First-principles data

- Nb2Au2C (space group P-3m1, no. 164): r2SCAN formation energy -0.37 eV per atom
- ordered AgAlSe0.5S1.5 (space group C2, no. 5): r2SCAN+rVV10 formation energy -0.85 eV per atom
- Al15Ti8IrO40 (space group P1): HSE06 formation energy -3.03 eV per atom
- BiMgTe (space group R-3m): r2SCAN formation energy -0.62 eV per atom
- TiVSbO6 (space group P42nm, no. 102): r2SCAN+U formation energy -2.49 eV per atom
- NdZnAsO (space group R-3m): r2SCAN formation energy -1.97 eV per atom
- Y2O2Se (space group I4/mmm): r2SCAN+rVV10 formation energy -3.42 eV per atom
- Sm2MnRhO6 (space group P-1, no. 2): r2SCAN+U formation energy -2.74 eV per atom
- Lu2HfCO2 (space group P63/mmc, no. 194): r2SCAN formation energy -2.12 eV per atom
- BaGdO2 (space group R-3m): r2SCAN formation energy -2.95 eV per atom
- AgBi3 (space group Imm2): r2SCAN+rVV10 formation energy 0.16 eV per atom
- SrCd3GeS6 (space group Cc, no. 9): r2SCAN formation energy -1.00 eV per atom